crystal & symmetry & system & method & remark & result \\
\hline
Mn1 Se1 & R-3m, no. 166 & - & r²SCAN & not the ground state & density of states within about 0.4 eV of the Fermi level 0.426 states/eV per atom; spin polarisation near the Fermi level 15.94 %; largest spin moment on one atom 4.311 μB \\
Fe1 Ge1 O1 S1 & P2$_1$2$_1$2$_1$, no. 19 & (010) slab, thickness t = 3.6 Å & r²SCAN & - & density of states within about 0.2 eV of the Fermi level 0.461 states/eV per atom; spin polarisation near the Fermi level 38.15 %; largest spin moment on one atom 2.158 μB \\
Mo1 O8 Sr4 V1 & Cmmm, no. 65 & - & r2SCAN-L & - & density of states within about 0.4 eV of the Fermi level 0.253 states/eV per atom; spin polarisation near the Fermi level 75.39 %; largest spin moment on one atom 1.299 μB \\
Zn3CdSi4As8 & C2 & - & PET-OMat-S (machine-learned potential) & - & transverse speed of sound in a polycrystal 2.900 km/s; elastic Debye temperature 337.6 K \\
Ga4TeSe2S & Pm & - & PET-OMAD-S+D3(BJ) (machine-learned potential) & - & bulk modulus 37 GPa \\
Al1 Ba1 F1 Si1 & P4/nmm, no. 129 & (100) slab, thickness t = 8.4 Å & r2SCAN+D4+SOC & - & ionization energy 3.40 eV \\
Au2 Pd2 W1 & Cm, no. 8 & - & PBEsol & - & reflectance at 589 nm 60.21 %; refractive index at 589 nm 5.001; extinction coefficient at 589 nm 3.776; refractive index at 193 nm 1.350; extinction coefficient at 193 nm 1.855 \\
ordered Zr$_{0.5}$Ti$_{0.5}$GeO$_4$ & P2, no. 3 & Si-for-Ge substitution (site 1 of 2), 1-in-4 replacement & PET-OMat-S (machine-learned potential) & - & substitution energy -2.82 eV \\
InAu7Ge2 & I4/mmm & - & r²SCAN & - & energy of formation 0.03 eV/atom \\
Ru1 S1 & P4/nmm, no. 129 & freestanding sheet, thickness of 2 layers & r2SCAN+D3(BJ) & - & density of states within about 0.2 eV of the Fermi level 0.277 states/eV per atom \\
ordered GaP$_{0.5}$As$_{0.5}$ & R3, no. 146 & Hg-for-Ga substitution (site 3 of 4), x_Hg = 12.5% & HSE06 & - & calculated gap between filled and empty levels 0.000 eV \\
Cs2 I3 K1 & P-3m1, no. 164 & - & r²SCAN & - & calculated smallest direct gap 4.436 eV \\
Co1 Mg4 & C2/c, no. 15 & (001) slab, thickness t = 7.8 Å & HISS & - & calculated band gap 0.00 eV \\
Hf2 Se4 Te2 Zr1 & Cm, no. 8 & freestanding sheet, 1 monolayer & rev-vdW-DF2 & - & density of states within about 0.2 eV of the Fermi level 0.208 states/eV per atom \\
TaNb5As2P4 & P1 & neutral P-on-Ta antisite, 48-atom cell, from the pure elements & r2SCAN+SOC & doubtful: it includes the strain energy of another functional's geometry & defect formation energy 4.49 eV \\
Eu1 Ge3 Pt1 & I4mm, no. 107 & (100) slab, thickness t = 8.9 Å & optPBE-vdW & doubtful: it includes the strain energy of another functional's geometry & surface energy 0.75 J/m2 \\
Cr2 O8 Sr3 & R-3m, no. 166 & neutral Cr vacancy defect, 26 atoms/cell & PBEsol & - & density of states within about 0.4 eV of the Fermi level 0.496 states/eV per atom; spin polarisation near the Fermi level 11.11 %; net spin moment of the cell 4.463 μB; largest spin moment on one atom 0.885 μB \\
C4 Mo1 Si1 W2 & P3m1, no. 156 & neutral C vacancy defect (next to 1 Mo and 3 Si), 32 atoms per supercell, pure elements as reference & SCAN+rVV10 & doubtful: it includes the strain energy of another functional's geometry & defect formation energy 1.96 eV \\
Al1 Fe1 Ni4 & C2/m, no. 12 & - & HSE06 & doubtful: it includes the strain energy of another functional's geometry & energy of formation -0.29 eV/atom \\
Hf3 Ir2 Mn1 & P4/mmm, no. 123 & (110) slab, thickness t = 9.2 Å & HSE06 & doubtful: it includes the strain energy of another functional's geometry & surface energy 1.40 J/m2 \\
CuNi3Al6 & Amm2 & - & r2SCAN+rVV10 & doubtful: it includes the strain energy of another functional's geometry & energy of mixing from Ni2Al3 and Cu2Al3 in the I4/mmm structure 4.490 meV/atom \\
ordered W$_{0.5}$Mo$_{0.5}$S$_{1.5}$Se$_{0.5}$ & P-6m2, no. 187 & Ti-for-W substitution (site 2 of 2), 1-in-6 replacement & PBEsol0 & - & calculated widest gap near the Fermi level 0.311 eV; calculated gap between filled and empty levels 0.000 eV \\
K2AgVS4 & Fddd & (010) surface, 9.6 Å film & PBEsol & - & ionization energy 4.82 eV \\
HfSTe & P2/m & sheet, 2 layers & r2SCAN+D3(BJ) & - & mean distance to the nearest neighbour 2.651 Å; height between the outermost atoms 10.27 Å; mean spacing of the layers 6.518 Å \\
Ca2 N4 Sn1 Zr1 & P2/m, no. 10 & - & r²SCAN & - & hole mass (harmonic mean over directions) 0.430 m_e \\
Co1 Fe2 Ni2 Pd1 & - & thin (100)-oriented layer, ~11 Å thick, indexed on the ordered crystal's axes & HSE12s & - & work function 3.78 eV \\
S4 Se4 Sn3 Ta1 & Pm, no. 6 & freestanding sheet, thickness of 2 layers & LDA & doubtful & density of states within about 0.2 eV of the Fermi level 0.232 states/eV per atom \\
orthorhombic CuGeO$_3$ & Pmma, no. 51 & B-for-Ge substitution, 1-in-8 replacement & r2SCAN+D3(BJ) & not the ground state & lattice constant a 8.260 Å; lattice constant b 2.892 Å; lattice constant c 4.778 Å; mean distance from the doped site to its 4 nearest neighbours 1.500 Å; change in volume per atom -2.755 % \\
Ba1 Br2 H4 O2 & C2/c, no. 15 & - & PBEsol & - & calculated smallest direct gap 4.462 eV \\
Ag8 Sc1 Zn2 & C2/m, no. 12 & (110) slab, thickness t = 11.9 Å & optPBE-vdW & - & density of states within about 0.2 eV of the Fermi level 0.437 states/eV per atom \\
Mg1 Ni1 O2 & Pmmm, no. 47 & F-for-O substitution (next to 4 Mg and 2 Ni), 1-in-24 replacement & PBEsol & doubtful & net spin moment of the cell 0.001 μB; largest spin moment on one atom 1.266 μB \\
Hf1 Nb1 Zr3 & - & thin (010)-oriented layer, thickness: approx. 14 Å, indexing: ordered cell, substitution: Ta for outermost Zr & r²SCAN & - & work function 4.07 eV \\